First-principles data

Compound  Space group  System  lab value  Method  Net moment [μB per atom]
Ni₄Pt₃Co₂  C2/m, monoclinic  -  -  HSE12  1.1
Ni₂Pt₂CoMn  P2/m, monoclinic  (110) slab, 13.7 Å film  -  LDA  1.2
AlFe₃  P6₃/mmc, hexagonal  -  AlFe3 (Fm-3m): saturation moment per atom = 1.3 μB  MGGAC  1.9
NpOSe  P4/nmm  (100) surface, 9.5 Å film  -  PBEsol+U  1.0